We ran r²SCAN+SOC on RhPt<sub>3</sub>B<sub>4</sub> (space group C222) (remark: doubtful: it includes the strain energy of another functional's geometry) and found that its formation energy referenced to the I4/mmm phases of PtB and RhB is -24.26 meV per atom.